| Compound | Symmetry | Case | Functional | Remark | Result |
|---|---|---|---|---|---|
| HZO (HfZrO4) | Pc | Y–La complex (YHf–LaZr), spin-1/2 center of approximate C1 symmetry in the -1 charge state, polar o-phase, Hf and Zr ordered on alternate (001) planes | DD-PBE0 on HSE06 geometries | this charge is never the stable one | total spin population on the Hf atoms -0.01 electrons; total spin population on the La atoms 0.03 electrons; total spin population on the O atoms 0.99 electrons; total spin population on the Y atoms 0.00 electrons; total spin population on the Zr atoms -0.02 electrons |
| monoclinic hafnia | - | Sn–Nb complex (SnHf–NbHf), charge state -2, total spin 1/2, approximate point group C1 | PBEsol on HSE06 geometries | - | total spin population on the Hf atoms 0.10 electrons; total spin population on the Nb atoms 0.67 electrons; total spin population on the O atoms 0.24 electrons; total spin population on the Sn atoms 0.00 electrons |
| HfSiO4 | I41/amd | Si on Hf's site next to Si on Hf's site, charge +2, spin 1, about C1 symmetry | DD-PBE0 on HSE06 geometries | - | total spin population on the Hf atoms -0.02 electrons; total spin population on the O atoms 2.03 electrons; total spin population on the Si atoms -0.01 electrons |